Within DFT (PBEsol), the polar Pca2₁ phase of Hf$_{0.5}$Zr$_{0.5}$O$_2$ with 6.25 cat.% Sr and 12.5 cat.% Ta (zero external stress, random alloy modelled by one Hf$_{13}$Zr$_{13}$Ta$_4$Sr$_2$O$_{64}$ SQS) (remark: not checked against measurements) is found to have an average ion-clamped dielectric constant ε$_∞$ of 5.36.